First-principles data

AlInB$_{4}$N$_{6}$ (space group Cm, monoclinic) | PBEsol (remark: doubtful: it includes the strain energy of another functional's geometry) | formation energy referenced to the Cm phases of AlB$_{2}$N$_{3}$ and InB$_{2}$N$_{3}$ 20.72 meV atom⁻¹